Computed values

- tetragonal rutile tin dioxide, Ga-Al pair (Ga(Sn)–Al(Sn)), charge -1, spin 1/2, about Cs symmetry, nucleus: Sn with 6 O at 2.06 to 2.09 Å, 4.75 Å from the atom with the most spin: PBEsol on HSE06 geometries (remark: the isotropic part lacks core polarization) isotropic ¹¹⁹Sn hyperfine coupling a 30.5 MHz, axial ¹¹⁹Sn hyperfine coupling b (A∥ = a + 2b) 0.53 MHz